Simulation summary

third transition state for Si–N bond cleavage by aqueous HF<sub>2</sub>⁻ in the silicon nitride cluster model Si(NH<sub>2</sub>)<sub>2</sub>(OH)-NHSiH<sub>3</sub>, no further explicit waters, etchant at 1 mol/L, associative path; at this point: Si-N breaks by ωB97M-V/SMD//B3LYP-D4 → WBI(Si–N_leaving) 0.21, IAO charge on the central Si atom 1.83 e, IAO charge q(N) of the leaving atom -1.00 e
In-Ga-O in the amorphous phase (In:Ga at. ratio 1:5), O atom (bonded to 1 In and 2 Ga; 2.41 Å from the defect) at interstitial H (charge -1; as H on metal; nearest metals Ga at 1.5 Å, Ga at 2.2 Å, Ga at 2.6 Å, Ga at 3.2 Å and Ga at 3.3 Å) by HSE06 on r²SCAN geometries (remark: such values missed their lab check; a learned potential made the glass; usually not the lowest form at this charge; the sign means little, as η is near 1) → C_Q(¹⁷O) 5.92 MHz
RuSi [Pm-3m], Si migration by the vacancy mechanism, self-diffusion by PBEsol on r²SCAN geometries (remark: not checked against measurements; activation energies built on it missed their lab check) → activation energy for migration in three dimensions 1.96 eV
InAl3As4 [P-43m], B on Al's site, an ordered alloy by r²SCAN with HSE06 band edges → only stable charge state 0.00 e
a-InGaZnO (In:Ga:Zn = 2:1:3), In atom (bonded to 5 O; to 6 O without the defect; 2.59 Å from the defect) at an O vacancy holding one H (charge +1; as H on metal; the missing O was bonded to 3 In and 1 Zn; nearest metals In at 2.0 Å, In at 2.1 Å, Zn at 2.5 Å, In at 2.6 Å and Zn at 3.2 Å) by HSE06 on r²SCAN geometries (remark: such values missed their lab check, which had only other elements; a learned potential made the glass) → quadrupole coupling constant C_Q of ¹¹⁵In -282 MHz
In-Ga-O in the amorphous phase (In:Ga at. ratio 2:1), O atom (bonded to 1 In and 2 Ga; to 2 In and 2 Ga without the defect; 2.84 Å from the defect) at interstitial H (charge -1; as a hydroxyl; nearest metals Ga at 2.4 Å, In at 2.6 Å, Ga at 2.8 Å, In at 3.0 Å and In at 3.1 Å) by LAK on r²SCAN geometries (remark: such values missed their lab check; a learned potential made the glass; metals trap two of the electrons, and in HSE06 such forms are almost never as stable as charge +1) → C_Q(¹⁷O) 4.24 MHz
OH-terminated α-cristobalite SiO<sub>2</sub>(101) with 4.9 single Si-OH groups per nm², band of the O-H stretch of weakly hydrogen-bonded OH bonded to Si (the lower in wavenumber of 2 such; 3 modes per cell) at the reacting site before the step O-SiMe3* + WF6 → O-WF5* + SiMe3F (earlier: SiMe3(NMe2) binds at O-H and loses NMe2 as HNMe2), in-plane cell area of 1.6 nm² by DFT-PBEsol (remark: such values missed their lab check in r2SCAN+rVV10) → harmonic band position averaged over modes with intensities as weights 3490 cm⁻¹
amorphous In-Ga-Zn oxide (In:Ga:Zn = 3:1:1), In atom (with a share of the trapped electrons; neighbours O at 2.12, 2.17 and 2.33 Å; nearest metal Zn at 2.62 Å; 2.9 Å from the defect) at interstitial H (charge -1; as a hydroxyl; nearest metals Zn at 2.5 Å, Ga at 2.7 Å, In at 2.7 Å, Zn at 2.7 Å and In at 2.9 Å) by DFT (r2SCAN) (remark: a learned potential made the glass; it may ionize in a larger cell; metals trap two of the electrons, and in HSE06 such forms are almost never as stable as charge +1) → defect-induced increase in the s-electron population of the atom's sphere 0.23
CH<sub>3</sub>-terminated Si(111) (one CH<sub>3</sub> per surface Si atom), F atom (in CF2; bonded to C; one of 2 alike) of reacted CF2 (turned into C2H3F2 (with CH3 from the slab, on Si)), θ = 0.87 nm⁻² by PBEsol ΔSCF on r²SCAN+rVV10 geometries (remark: other products may be lower) → F 1s core-level binding energy (CLBE, from the surface's pre-adsorption vacuum level, aligned to one measured peak) 690.52 eV
cyclo[C(CH<sub>3</sub>)CH<sub>2</sub>CH<sub>2</sub>CH<sub>2</sub>CH<sub>2</sub>] surface species on iridium (100) by optB88-vdW//rev-vdW-DF2 (remark: the same calculation in rev-vdW-DF2 missed its lab check) → formation energy relative to CH<sub>4</sub>(g) and H<sub>2</sub>(g) 3.55 eV
interstitial O in amorphous In-Ga-Zn oxide (In:Ga:Zn = 1:3:2), at a site where it rests at charge 0 as a peroxide ion, with O bonded to Ga at 1.94 Å, Ga at 2.12 Å, and O bonded to Zn at 2.02 Å, Ga at 2.16 Å, Zn at 2.19 Å, Fermi level at the conduction band minimum, against ½O2 by DFT (r2SCAN) (remark: a learned potential made the glass; not checked against measurements, and a related check on crystals missed; a single hole may be bound too weakly; one site in one model; a lower form of another sort isn't counted) → formation energy in charge state -1 -0.79 eV
wurtzite zinc oxide [P6<sub>3</sub>mc], defect pair of Ag incorporated on the Zn sublattice and a Zn vacancy defect, charge -2, spin 1/2, about Cs symmetry, nucleus: O with 3 Zn at 1.92 to 1.97 Å and 1 Ag at 2.07 Å, 2.07 Å from the atom with the most spin by r²SCAN on HSE06 geometries (remark: in a test radical the isotropic part was over 25% off the all-electron value) → ¹⁷O A<sub>iso</sub> -16.1 MHz, ¹⁷O dipolar hyperfine coupling T (A∥ = a<sub>iso</sub> + 2T) -13.9 MHz